Simulation summary

DFT (r2SCAN) gives a-SiZrLaOxNy (Si:Zr:La = 66:19:15, O:N = 41:59) (remark: a learned potential made the glass) a DC dielectric constant of 14.1.
a learned potential gives a-Si₀.₇₇Ta₀.₂₃O₂.₁₁₅ a density (d) of 3.326 g cm⁻³, a number density of 64.28 atoms/nm³ and an average coordination number of the cations of 4.257.